First-principles data

Crystal, System, Method, Remark, Result
missing Si atom close to the SiO2/Si(110) heterointerface, "4.7 Å into the Si from interface 1, at a site bonded to 4 Si", HSE06 hybrid DFT, one site in one model; this method missed its lab check, transition level above valence band of amorphous SiO2 (-1/-2) 4.57 eV; transition level below conduction band of amorphous SiO2 (-1/-2) 2.90 eV
C vacancy (V_C) near the interface of SiO2 with the polar basal faces of 4H-SiC, "6.4 Å into the 4H-SiC from interface 1, the Si face, (0001), of 4H-SiC against SiO2, at a site bonded to 4 Si", HSE06 hybrid DFT, one site in one model; this method missed its lab check, transition level above valence band of amorphous SiO2 (+1/0) 3.70 eV; transition level below conduction band of amorphous SiO2 (+1/0) 3.77 eV; transition level above valence band of 4H-SiC (0/-1) 2.70 eV; transition level below conduction band of 4H-SiC (0/-1) 0.43 eV; transition level above valence band of amorphous SiO2 (0/-1) 4.78 eV; transition level below conduction band of amorphous SiO2 (0/-1) 2.69 eV
O vacancy near the interface of m-HfO2(001) on a-SiO2, "0.6 Å into the amorphous SiO2 from interface 1, at a site bonded to 1 Hf + 1 Si", HSE06 hybrid DFT, one site in one model; a metastable level; this method missed its lab check, transition level above valence band of amorphous SiO2 (+1/0) 3.93 eV; transition level below conduction band of amorphous SiO2 (+1/0) 3.54 eV
V_O defect in the interface region of a-Al2O3 on a-SiO2, "0.5 Å into the amorphous SiO2 from interface 1, at a site bonded to 1 Al + 1 Si", HSE06 hybrid DFT, one site in one model; a metastable level; this method missed its lab check, transition level above valence band of amorphous SiO2 (+1/0) 1.97 eV; transition level below conduction band of amorphous SiO2 (+1/0) 5.51 eV
SiO2/GaN(1-100) interface with a nearby nitrogen vacancy, "3.4 Å into the GaN from interface 2, at a site bonded to 4 Ga", HSE06 hybrid DFT, one site in one model; a metastable level; this method missed its lab check, transition level above valence band of amorphous SiO2 (+2/+1) 1.76 eV; transition level below conduction band of amorphous SiO2 (+2/+1) 5.71 eV